Computed values

formula  symmetry  theory  remark  formation energy [eV per atom]
GaAlO$_{3}$  R3c  PBEsol+D3  doubtful: it includes the strain energy of another functional's geometry  -2.61
NiPt$_{2}$Pd$_{3}$Si$_{3}$  Amm2  LDA  doubtful: it includes the strain energy of another functional's geometry  -0.71
Sr$_{2}$AgO$_{4}$  I4/mmm  AM05  -  -1.67
Cd$_{6}$S$_{5}$Se  Cm  MACE-MPA-0 (machine-learned potential)  -  -0.65
Si$_{2}$C  C222$_{1}$  PBE  -  0.36
Ga$_{4}$Al$_{3}$N$_{4}$P$_{3}$  Cm  PET-MAD-S 1.6+D3(BJ) (machine-learned potential)  -  -0.70
CdHgSe$_{2}$  P3m1  LDA  doubtful: it includes the strain energy of another functional's geometry  -0.35
AuHg3S2  Pmma  MACE-MPA-0 (machine-learned potential)  doubtful: it includes the strain energy of another functional's geometry  0.06